HSE06 on r2SCAN geometries gives an O atom (bonded to 1 In and 2 Ga; 3.93 Å from the defect) at an O vacancy holding two H (charge +2; as one H on metal and a hydroxyl; the missing O was bonded to 2 In and 1 Zn; nearest metals In at 2.0 Å, In at 2.3 Å, Zn at 2.7 Å, Ga at 3.4 Å and Ga at 3.6 Å) in InGaZnO₄ with an amorphous structure (remark: such values missed their lab check; a learned potential made the glass; the structure isn't a minimum in HSE06) a ¹⁷O C_Q of 4.37 MHz.